Calculated properties

Within LDA, Cd2Ni3Si in R-3m (remark: without LO-TO splitting) is found to have a highest Γ-point phonon frequency of 426 cm⁻¹.

PbSnSr2Si in Pm, monoclinic (+1.2% biaxial strain in the (010) plane) was studied in PBEsol (remark: without LO-TO splitting), where its highest Γ-point phonon frequency equals 276 cm⁻¹.